DFT results

Task: estimate the r2SCAN molecular dynamics result for one impact of a neutral 15 eV He atom on bare W(100) (incident along the normal, on a line that passes 1.18 Å from W at the top and 1.37 Å from W 1.5 Å below the top, slab at 0 K, depths below the host's highest atom, negative above it) (remark: one trajectory, not a mean).
Answer: substrate kinetic energy Ek at 0.5 fs 0.00 eV, substrate kinetic energy Ek at 2.9 fs 0.00 eV, substrate kinetic energy Ek at 5.3 fs 0.00 eV, substrate kinetic energy Ek at 7.8 fs 0.00 eV, substrate kinetic energy Ek at 10.4 fs 0.01 eV and substrate kinetic energy Ek at 13.4 fs 0.12 eV